Calculated properties

amorphous InGaZnO4, O atom (bonded to 2 In and 2 Zn; 3.66 Å from the defect) at interstitial H (charge +1; as a hydroxyl; nearest metals Zn at 2.3 Å, Zn at 2.3 Å, Zn at 2.6 Å, Zn at 2.6 Å and In at 2.8 Å) | HSE06 on r²SCAN geometries (remark: such values missed their lab check; a learned potential made the glass) | NQCC C_Q for ¹⁷O 2.17 MHz